Simulation summary

Within r2SCAN+rVV10, the ligand transfer F* + SOCl2 → Cl* + SOFCl, which hands Cl to a top Al atom (originally bonded to 5 F) on α-AlF3(01-12) at its fivefold site (1.92 nm² cell) is found to have a r(Cl-Al) at the TS, bond formed of 2.20 Å, a r(S-F) at the TS, bond formed of 2.19 Å, a S-Cl separation at the saddle point (bond broken in the reaction) of 3.30 Å, a F-Al separation at the saddle point (bond broken in the reaction) of 1.75 Å and an ω<sub>imag</sub> at the TS, lower bound on its absolute value of 128 1/cm.